Task: estimate the rev-vdW-DF2 result for VSn2TaTe5Se3 [Pm] (remark: doubtful).
Answer: mixing enthalpy with respect to P2/m VSn2TaSe8 and P2/m VSn2TaTe8 6.543 meV atom⁻¹